DFT results

Crystal; Space group; Case; Theory; Remark; Principal ²⁹Si hyperfine value (smallest in size) [MHz]; Principal ²⁹Si hyperfine value (middle in size) [MHz]; Principal ²⁹Si hyperfine value (largest in size) [MHz]
HfO2; Pca21; Si on Hf's site next to Si on Hf's site, charge +1, spin 1/2, about C1 symmetry, nucleus: Si with 5 O at 1.69 to 1.81 Å, part of the defect, 1.81 Å from the atom with the most spin; DFT-HSE06; "a lower, rearranged state exists; the electron may be partly the host's own; the isotropic part lacks core polarization"; 31.3; 32.3; 33.1